a single In adatom at an A step (with a square microfacet) of Ir(111) by transition-state theory on RPBE with r2SCAN+rVV10's prefactor (remark: the same calculation in r2SCAN+rVV10 missed its lab check on barriers) -> single-path hop rate of a step-attached adatom along the step foot at 25 °C 250000 s⁻¹, single-path hop rate of a step-attached adatom along the step foot at 100 °C 6.7e+06 s⁻¹, single-path hop rate of a step-attached adatom along the step foot at 250 °C 2.8e+08 s⁻¹, single-path hop rate of a step-attached adatom along the step foot at 400 °C 2.3e+09 s⁻¹
lone Mn adatom at a square-microfaceted A step on Ru(0001) by transition-state theory on RPBE with PBEsol's prefactor (remark: the same calculation in r2SCAN+rVV10 missed its lab check on barriers) -> single-path hop rate of a step-attached adatom along the step foot at 25 °C 63000 s⁻¹, single-path hop rate of a step-attached adatom along the step foot at 100 °C 2.4e+06 s⁻¹, single-path hop rate of a step-attached adatom along the step foot at 250 °C 1.5e+08 s⁻¹, single-path hop rate of a step-attached adatom along the step foot at 400 °C 1.5e+09 s⁻¹